Computed values

compound & space group & method & remark & electron effective mass m* [m0] \\
\hline
MgGeF$_4$ & No. 38 & EV93 & - & 0.53 \\
Mg$_3$ZnSi$_2$O$_8$ & No. 166 & v2-sregTM & - & 0.37 \\
BaNaN & I4mm & OFR2 & - & 0.19 \\
CsRbNa$_2$S$_2$ & No. 99 & DFT-LDA & - & 0.27 \\
FrAlS2 & C2/c & HSE06 hybrid DFT & - & 0.30 \\
MgB$_2$S$_4$ & No. 87 & GGA-PBEsol & - & 0.60 \\
Sc$_4$In$_2$GaN$_7$ & No. 160 & BEEF-vdW & - & 0.47 \\
SnPtS$_2$Se$_2$ & No. 44 & GGA-PBEsol & - & 0.38 \\
Sr$_5$S$_4$Se & No. 12 & AM05 & doubtful & 0.40 \\
Mg$_6$ZrO$_8$ & No. 225 & r2SCAN+D3(BJ) & - & 0.38 \\
InScN$_2$ & No. 122 & r2SCAN meta-GGA & - & 0.45 \\
GaAlN2 & P3m1 & DFT-LDA & - & 0.25 \\